Ge3C (#186), neutral vacancy on the germanium sublattice (next to 1 C), supercell of 32 atoms, under germanium-rich conditions by MACE-MPA-0 (machine-learned potential) => defect formation enthalpy ΔHf 0.31 eV
L21 FeCo2Ge, neutral vacancy on the germanium sublattice, relative to the pure elements, supercell of 32 atoms by SCAN (remark: doubtful: it includes the strain energy of another functional's geometry) => defect formation enthalpy ΔHf 2.74 eV
strontium silicide (Sr5Si3) (#140), neutral vacancy on the silicon sublattice (9-fold site), supercell of 32 atoms, under silicon-rich conditions by GGA-PBEsol => defect formation enthalpy ΔHf 1.61 eV
barium calcium gallium oxide (BaCaGa4O8) (#44), neutral vacancy on the gallium sublattice, relative to the pure elements, supercell of 28 atoms by PET-OMat-S (machine-learned potential) => defect formation enthalpy ΔHf 9.26 eV
InGa2As3 (P3m1), neutral Ga vacancy (site 1 of 2), 24-atom cell, from the pure elements by GGA-PBE => defect formation enthalpy ΔHf 3.06 eV
MnGa4 intermetallic (#229), neutral vacancy on the gallium sublattice, supercell of 30 atoms, under manganese-rich conditions by TPSS (remark: doubtful: it includes the strain energy of another functional's geometry) => defect formation enthalpy ΔHf 1.47 eV
Sn2GeSe6 (#162), neutral tin on the selenium site, relative to the pure elements, supercell of 27 atoms by r2SCAN+D3(BJ) (remark: doubtful) => defect formation enthalpy ΔHf 0.70 eV
zirconium selenide (ZrSe3) (#11), neutral selenium interstitial, supercell of 32 atoms, under selenium-rich conditions by DFT-LDA (remark: doubtful: it includes the strain energy of another functional's geometry) => defect formation enthalpy ΔHf 1.63 eV
GaAl2N3 (P3m1), neutral Al vacancy (site 2 of 2), 24-atom cell, from the pure elements by PET-OMat-S (machine-learned potential) => defect formation enthalpy ΔHf 8.70 eV
scandium aluminum gallium oxide (ScAlGa6O12) (#1), neutral vacancy on the oxygen sublattice (site 11 of 12), relative to the pure elements, supercell of 40 atoms by GGA-PBE => defect formation enthalpy ΔHf 4.28 eV
zirconium tantalum carbide (ZrTa2C3) (#164), neutral vacancy on the carbon sublattice (next to 3 Ta and 3 Zr), relative to the pure elements, supercell of 24 atoms by r²SCAN => defect formation enthalpy ΔHf 1.37 eV
AuBe5-type HfNi5, neutral hafnium on the nickel site (16-fold site), supercell of 24 atoms, under nickel-rich conditions by GGA-PBEsol => defect formation enthalpy ΔHf 0.72 eV
cesium manganese phosphide (CsMn2P2) (#139), neutral vacancy on the manganese sublattice, relative to the pure elements, supercell of 25 atoms by r²SCAN (remark: doubtful: it includes the strain energy of another functional's geometry) => defect formation enthalpy ΔHf 1.34 eV
hafnium tin oxide (HfSn3O8) (#65), neutral hafnium on the tin site (site 1 of 2), relative to the pure elements, supercell of 24 atoms by GGA-PBEsol (remark: doubtful: it includes the strain energy of another functional's geometry) => defect formation enthalpy ΔHf -5.09 eV
beta-Mn2V2O7 (C2/m), neutral O vacancy (2-fold site), 33-atom cell, from the pure elements by GGA-PBE => defect formation enthalpy ΔHf 3.97 eV
GeSb2Se2Te2, neutral Ge vacancy in a sheet, 28-atom cell, from the pure elements by optB88-vdW (remark: doubtful: it includes the strain energy of another functional's geometry) => defect formation enthalpy ΔHf 1.11 eV
NiAl3 intermetallic (#65), neutral vacancy on the nickel sublattice, supercell of 48 atoms, under nickel-rich conditions by r²SCAN => defect formation enthalpy ΔHf 1.62 eV
hexagonal LaCl3 (#176), neutral hydrogen in an interstitial position, supercell of 24 atoms, under lanthanum-rich conditions by GGA-PBE => defect formation enthalpy ΔHf 2.99 eV
sodium iodide (NaI) (#225), neutral vacancy on the iodine sublattice, supercell of 32 atoms, under sodium-rich conditions by MACE-MPA-0 (machine-learned potential) => defect formation enthalpy ΔHf -0.22 eV
Mg2SiGeO6 (#8), neutral vacancy on the magnesium sublattice (6-fold site), relative to the pure elements, supercell of 30 atoms by revTPSS (remark: doubtful: it includes the strain energy of another functional's geometry) => defect formation enthalpy ΔHf 8.24 eV
spinel MgRh2O4, neutral vacancy on the oxygen sublattice, relative to the pure elements, supercell of 28 atoms by LAK (remark: doubtful: it includes the strain energy of another functional's geometry) => defect formation enthalpy ΔHf 3.61 eV
CdZnTe2 (P3m1), neutral O interstitial, 36-atom cell, from the pure elements by GGA-PBE => defect formation enthalpy ΔHf -0.54 eV
GeSi11 (#25), neutral oxygen in an interstitial position, supercell of 24 atoms, under silicon-rich conditions by GGA-PBE => defect formation enthalpy ΔHf -2.65 eV
scandium indium nitride (Sc4InN5) (#166), neutral vacancy on the nitrogen sublattice (site 2 of 3), relative to the pure elements, supercell of 30 atoms by PET-OMat-S (machine-learned potential) => defect formation enthalpy ΔHf 3.63 eV